First-principles data

formula & space group & system & functional & remark & density of states within about 0.4 eV of the Fermi level [states/eV per atom] \\
\hline
Cu1 Ir1 Rh1 Si1 & F$\bar{4}$3m, #216 & neutral missing copper atom (VCu), 32-atom cell & DFT-PBEsol & doubtful: the average over energy may be far from the value at the Fermi level itself, and can even change the other way & 0.492 \\
Ti4NbMo3C4 & R3m & neutral Ti-on-Mo antisite, 24-atom cell & DFT-HSE06 & - & 0.562 \\